Hf2GaAl3 (R-3m), Sc substituting for Hf, 1 in 8 by PET-OMat-S (machine-learned potential) → substitution energy E_sub -0.16 eV
Hf₃ZrS₇Se (Pm), vanadium dopant on a Hf site (site 2 of 3), 1 out of 6 by r²SCAN+D3(BJ) → substitution energy E_sub 3.10 eV
Rb₅AgAs₂ (R-3m), Se dopant on an As site (SeAs), 1 out of 8 by DFT (r2SCAN) (remark: doubtful) → substitution energy E_sub -0.50 eV
AgCuFe₂O₄ (P-6m2), Cd dopant on an Ag site (CdAg), 1 out of 4 by DFT (PBEsol) (remark: doubtful: it relaxed to a cell whose proportions differ from the given one's by over 8%) → substitution energy E_sub -0.48 eV
SnGe₃Te₄ (R3m), Al dopant on a Ge site (AlGe), 1 out of 12 by DFT (PBEsol) → substitution energy E_sub -0.03 eV
L12 TiPd₃, Na dopant on a Ti site (NaTi), 1 out of 8 by PET-OMat-S (machine-learned potential) → substitution energy E_sub 1.63 eV
GaAl3N2As2 (Pm), Zn substituting for Al (site 1 of 3), 1 in 12 by hybrid DFT (HSE06) (remark: doubtful: it includes the strain energy of another functional's geometry) → substitution energy E_sub 1.22 eV
tetragonal BaWO₄, Ir dopant on a W site (IrW), 1 out of 4 by DFT (PBEsol) → substitution energy E_sub 8.27 eV